At the RPBE level, a lone ruthenium atom on copper (111) carrying 25% of a monolayer of sulfur (remark: not checked against measurements; functionals disagree on its spin; the added element's arrangement is assumed) shows a hopping diffusion barrier in the easiest direction of 0.790 eV.